[ωB97X-D3(BJ)] product complex of the vapor-phase ligand redistribution RuF5 + SiH2Cl2 → RuClF4 + SiH2ClF, quartet: r_Ru–F (bond cleaved in the reaction) = 2.17 Å, ruthenium-fluorine bond order from Mayer analysis for the bond that the reaction breaks = 0.24, r_Si–Cl (bond cleaved in the reaction) = 4.25 Å, silicon-chlorine bond order from Mayer analysis for the bond that the reaction breaks = 0.00, distance between the Ru and Cl atoms that become bonded in the reaction = 2.21 Å, Mayer bond order of the Ru–Cl bond formed in the reaction = 1.16
[ωB97X-D3(BJ)] RuF5 + Si2H6 → RuHF4 + SiH3SiH2F (gas-phase ligand exchange): Ru–F bond distance (reacting bond, first reactant) = 1.83 Å, first-reactant Mayer bond order for the Ru–F bond that undergoes reaction = 0.89, q_Hirshfeld(Ru) in the first reactant = 1.02 e, reacting Si-H bond distance in reactant 2 = 1.49 Å, Mayer bond order of the reacting Si-H bond in the second reactant = 0.95, reaction-site Si charge in the second reactant from Hirshfeld population analysis = 0.2 e